DFT results

The type-B close-packed step edge with a triangular microfacet on the Ti-terminated (111) face of TiN [Fm-3m, #225] (unreconstructed, step height one layer, (332) vicinal with 13.8 Å terraces, most stable edge termination (PBEsol, chemical potentials midway between pure-element limits), minimum-coordination atom Ti with 3 neighbours, 0.67 extra N atoms per period beyond the crystal and its terraces) was studied in DFT (PBEsol) (remark: the same calculation in r2SCAN+rVV10 missed its lab check; the unreconstructed terrace may be unstable against steps), where its step formation energy per period (chemical potentials midway between the pure elements' limits) equals -517 meV, its step formation energy per length (chemical potentials midway between the pure elements' limits) equals -173.6 meV/Å, its step formation energy per period (Ti-rich, at pure Ti's chemical potential) equals 779 meV and its step formation energy per period (N-rich, at pure N's chemical potential) equals -1813 meV.